DFT results

Compound, Space group, Case, Method, Remark, Result
GaIn4N5, I-4, (001) plane strained biaxially by +1.2%, DFT (PBEsol), -, atomic volume 15 Å^3/atom
Sc4Fe3Pd, Cmmm, -, r2SCAN meta-GGA, -, atomic volume 17 Å^3/atom
Ti2NbNi3Cu3Al3, Imm2, at 5 GPa, r2SCAN meta-GGA, -, atomic volume 13 Å^3/atom
CCrFe2Sn, P4/mmm, (001) plane strained biaxially by +2%, DFT (PBEsol), -, magnetic moment per atom 0.8 Bohr magnetons per atom
C14H12O8S4, P-1, +0.5% uniaxial strain along [001], HSE06+D3(BJ), -, electron effective mass 2.97 m₀
INiO6Rb, P312, at p = 3 GPa, PET-OMat-S (machine-learned potential), -, atomic volume 15 Å^3/atom
Hg2Be4Se3Te3, P3m1, -, HSE06 hybrid DFT, -, computed electronic band gap 0.6 eV
Co2NiPtRu4, Amm2, -, PET-OMat-S (machine-learned potential), -, wavenumber of the lowest-lying optical phonon at the Brillouin zone centre (negative if imaginary) 91.45 cm⁻¹
GaPdSc, P6_3/mmc, -, SevenNet-l3i5 (machine-learned potential), -, Debye temperature from elastic constants 221.9 K
AuIn3Ti4, P4/mmm, -, r2SCAN meta-GGA, -, a 2.979 angstrom; cell parameter along the c axis 16.58 angstrom; volumetric mass density 8.274 g/cm^3; mean NN distance 2.923 angstrom
AlGaN2, Cm, (001) plane strained biaxially by -1.6%, r2SCAN meta-GGA, -, electron effective mass 0.26 m₀
C2KRb, Cc, -, DFT (PBEsol), doubtful, hole effective mass mh* harmonically averaged over directions 4.921 m₀
AgIr2PtW4, Pmm2, (001) plane strained biaxially by +1%, DFT-LDA, -, electronic DOS in a window of about ±0.2 eV centered on the Fermi energy 0.546 states/eV per atom
Hf7O16Pb2, R-3, +1.8% shear deformation between [1-100] and [0001], DFT (PBEsol), -, total energy per atom referenced to zero strain 1.203 meV/atom; tangential stress 1.710 GPa
BaCu2Bi4, Cmmm, +1.6% biaxial strain in the (010) plane, rev-vdW-DF2, -, electronic DOS in a window of about ±0.2 eV centered on the Fermi energy 0.543 states/eV per atom; total energy per atom referenced to zero strain 3.377 meV/atom; average in-plane stress (tensile positive) 1.189 GPa
S2Se3Te3V4, Pm, -, HSE06 hybrid DFT, -, electronic DOS in a window of about ±0.4 eV centered on the Fermi energy 0.121 states/eV per atom; DOS spin polarization near EF 34.23 %; maximum site-projected spin moment 1.377 μB
BiCsNa2, Fm-3m, -, PBEsol+D3, -, formation energy from the elements -0.4 eV atom⁻¹
Sr3PbSn2O9, P-3m1, on the lattice of Ba3PbSn2O9, HSE06 hybrid DFT, -, computed electronic band gap 1.4 eV
FHMnO, Cmc2_1, -, DFT (PBEsol), -, formation energy from the elements -1.6 eV atom⁻¹
AlCu5Zn4, P4/mmm, -, DFT (PBEsol), without LO-TO splitting, ω_max(Γ) 304 cm⁻¹
BaBiNaZn, F-43m, -, DFT (PBEsol), -, computed smallest valence-to-conduction band gap at the same k-point 0.674 eV
LaO4SrV, Cmmm, -, r2SCAN meta-GGA, -, electronic DOS in a window of about ±0.4 eV centered on the Fermi energy 0.190 states/eV per atom; DOS spin polarization near EF 98.48 %; maximum site-projected spin moment 1.541 μB; total energy with respect to the I4mm-ordered phase 3.792 meV/atom
Fe3MnNi12, P4/mmm, "uniaxially strained by +1% along [110], zero transverse strain", CHGNet 0.3.0 (machine-learned potential), -, total energy per atom referenced to zero strain 0.655 meV/atom; axial stress under uniaxial loading (tensile positive) 1.881 GPa
BiCsS2, R3m, -, TM, -, hole effective mass mh* harmonically averaged over directions 1.617 m₀
Al5Cu2Ir2Ni, Cm, "+3% biaxial strain parallel to (010), zero out-of-plane strain", HSE06 hybrid DFT, -, computed electronic band gap 0.0 eV
Ag2Ga2MgY2, P-1, P-1 atomic arrangement, HSE06 hybrid DFT, -, computed electronic band gap 0.0 eV
Al5Ni4Ti, P4/mmm, (001) plane strained biaxially by -2%, DFT (PBEsol), -, atomic volume 12 Å^3/atom
CaO3Pt, P6_3/mmc, -, DFT (PBEsol), -, electron effective mass 0.84 m₀
Bi4LiNb3O14, C2/c, +1.5% shear deformation between [001] and [010], HSE06 hybrid DFT, -, electron effective mass 1.19 m₀
Br3H2ISc2, P3m1, -, r²SCAN+D3(BJ), doubtful: two programs disagree under rev-vdW-DF2, hole effective mass mh* harmonically averaged over directions 1.238 m₀
RhSb3Se3S5, Cm, -, SevenNet-0 (machine-learned potential), doubtful: it includes the strain energy of another functional's geometry, formation energy from the elements -0.2 eV atom⁻¹
scheelite-type LuO4V, I4_1/a, "+1.6% biaxial strain parallel to (001), zero out-of-plane strain", DFT (PBEsol), doubtful, hole effective mass mh* harmonically averaged over directions 2.126 m₀